DFT results

Q: What does DFT-r2SCAN give for orthorhombic Al3 Co1 Cu1 Ni1 (Cmcm) (under 6 GPa)?
A: The longest distance from Co to its first shell of neighbours is 2.908 Å and the change in volume is -3.431 %.

Q: What does DFT-PBEsol give for CoCu3Al3 (Imm2)?
A: The longest distance from Co to its first shell of neighbours is 2.778 Å.

Q: What does DFT-PBEsol give for orthorhombic Co1 Fe1 Ni1 Pt1 (Pmmm) (+1% axial strain in the [010] direction)?
A: The longest distance from Co to its first shell of neighbours is 2.587 Å and the mean transverse strain is -0.372 %.

Task: estimate the DFT-PBEsol result for MnCoPdNi (Pmmm) (+0.5% biaxial strain in the (001) plane).
Answer: longest distance from Co to its first shell of neighbours 2.578 Å and strain normal to the (001) plane -0.481 %

Q: What does DFT-PBEsol give for monoclinic Co7 Rh1 (C2/m) (+2% axial strain in the [001] direction)?
A: The longest distance from Co to its first shell of neighbours is 2.546 Å and the mean transverse strain is -0.558 %.

Task: estimate the DFT-PBE result for orthorhombic Co1 Fe2 Pt1 (Amm2) (+3% axial strain in the [001] direction).
Answer: longest distance from Co to its first shell of neighbours 2.736 Å and mean transverse strain -1.050 %

Q: What does DFT-PBEsol give for monoclinic Co4 Hf1 Si4 Zr1 (C2/m) (-1% axial strain in the [100] direction)?
A: The longest distance from Co to its first shell of neighbours is 2.226 Å and the mean transverse strain is 0.289 %.

Q: What does DFT-PBE give for orthorhombic Co1 Mn1 Ni2 (Pmmm) (-0.75% axial strain in the [010] direction)?
A: The longest distance from Co to its first shell of neighbours is 2.565 Å and the mean transverse strain is 0.309 %.

Task: estimate the DFT-PBEsol result for orthorhombic Co1 Ni2 Si6 (Immm) (+3% axial strain in the [100] direction).
Answer: longest distance from Co to its first shell of neighbours 2.332 Å and mean transverse strain -0.757 %

Task: estimate the DFT-PBEsol result for monoclinic Co1 Ge1 Ni1 Si1 (P2_1) ((001)-plane biaxial strain: +2%).
Answer: longest distance from Co to its first shell of neighbours 2.847 Å and strain normal to the (001) plane -1.878 %

Q: What does DFT-PBEsol give for Co3Pt2Ni3 (Pm) (+1.5% uniaxial strain along [010])?
A: The longest distance from Co to its first shell of neighbours is 2.648 Å and the mean transverse strain is -0.424 %.

Q: What does DFT-PBEsol give for Co3Ni2Si10 (Immm) (-3% biaxial strain in the (001) plane)?
A: The longest distance from Co to its first shell of neighbours is 2.301 Å and the strain normal to the (001) plane is 2.295 %.

Task: estimate the DFT-PBE result for Li4CuCoO4 (P2/m) (-1% biaxial strain in the (001) plane).
Answer: longest distance from Co to its first shell of neighbours 1.889 Å and strain normal to the (001) plane 0.737 %

Q: What does DFT-PBE give for monoclinic Co2 Rh1 Ru1 (Cm) ((010)-plane biaxial strain: -1%)?
A: The longest distance from Co to its first shell of neighbours is 2.671 Å and the strain normal to the (010) plane is 0.841 %.

Task: estimate the DFT-PBE result for Sc3CoC4 (Immm) (+2% biaxial strain in the (001) plane).
Answer: longest distance from Co to its first shell of neighbours 2.081 Å and strain normal to the (001) plane -1.052 %

Q: What does DFT-PBE give for Sc3CoBC3 (Cm) (-0.75% uniaxial strain along [100])?
A: The longest distance from Co to its first shell of neighbours is 2.151 Å and the mean transverse strain is 0.182 %.

Q: What does DFT-PBEsol give for orthorhombic Co2 Cu1 Ru1 (Imm2) (-1.5% axial strain in the [010] direction)?
A: The longest distance from Co to its first shell of neighbours is 2.556 Å and the mean transverse strain is 0.370 %.

Q: What does DFT-PBEsol give for orthorhombic Co11 Rh1 (Pmm2) (under 20 GPa)?
A: The longest distance from Co to its first shell of neighbours is 2.465 Å and the change in volume is -6.862 %.

Q: What does DFT-PBEsol give for orthorhombic Al6 Co2 Cu1 Ni1 Pt2 (Pmm2) (+0.8% axial strain in the [001] direction)?
A: The longest distance from Co to its first shell of neighbours is 2.552 Å and the mean transverse strain is -0.253 %.

Task: estimate the DFT-PBE result for Co3NiCu2 (Cm) (-1% uniaxial strain along [010]).
Answer: longest distance from Co to its first shell of neighbours 2.586 Å and mean transverse strain 0.315 %

Task: estimate the DFT-PBEsol result for RuCo5 (Amm2) (+1.5% biaxial strain in the (100) plane).
Answer: longest distance from Co to its first shell of neighbours 2.617 Å and strain normal to the (100) plane -0.909 %

Q: What does DFT-PBEsol give for monoclinic cobalt diantimonide ((001)-plane biaxial strain: +3%)?
A: The longest distance from Co to its first shell of neighbours is 2.625 Å and the strain normal to the (001) plane is -1.783 %.

Q: What does DFT-PBE give for orthorhombic Co1 Cu2 Mo1 (Amm2) (+2% axial strain in the [100] direction)?
A: The longest distance from Co to its first shell of neighbours is 2.671 Å and the mean transverse strain is -0.481 %.

Q: What does DFT-PBEsol give for monoclinic Co1 Ir1 Si2 (P2_1) (-2% axial strain in the [100] direction)?
A: The longest distance from Co to its first shell of neighbours is 2.835 Å and the mean transverse strain is 0.763 %.

Task: estimate the DFT-PBEsol result for orthorhombic Ag2 Co1 Cu1 (Pmm2) ((001)-plane biaxial strain: +1.5%).
Answer: longest distance from Co to its first shell of neighbours 2.752 Å and strain normal to the (001) plane -1.553 %

Task: estimate the DFT-PBE result for orthorhombic Co1 Mn1 Pd1 Pt1 (Pmmm) (-1.6% axial strain in the [010] direction).
Answer: longest distance from Co to its first shell of neighbours 2.712 Å and mean transverse strain 0.606 %

Q: What does DFT-PBE give for monoclinic Co1 Fe7 (C2/m) (-1.5% axial strain in the [001] direction)?
A: The longest distance from Co to its first shell of neighbours is 2.463 Å and the mean transverse strain is 0.368 %.

Task: estimate the DFT-PBEsol result for monoclinic Ag1 Au2 Co1 (C2/m) (+1.6% axial strain in the [100] direction).
Answer: longest distance from Co to its first shell of neighbours 2.902 Å and mean transverse strain -0.614 %

Task: estimate the DFT-PBEsol result for MnFeCo2Ni4 (Pmm2) (+1% uniaxial strain along [001]).
Answer: longest distance from Co to its first shell of neighbours 2.493 Å and mean transverse strain -0.344 %

Q: What does DFT-PBE give for orthorhombic Co1 Mn3 Ni4 (Cmmm) ((001)-plane biaxial strain: +1.6%)?
A: The longest distance from Co to its first shell of neighbours is 2.691 Å and the strain normal to the (001) plane is -1.149 %.

Q: What does DFT-PBEsol give for orthorhombic Co1 Ni1 Si2 (Pmm2)?
A: The longest distance from Co to its first shell of neighbours is 2.866 Å.

Q: What does DFT-PBE give for Co3NiSi8 (Pmmm) (+3% uniaxial strain along [001])?
A: The longest distance from Co to its first shell of neighbours is 2.357 Å and the mean transverse strain is -0.903 %.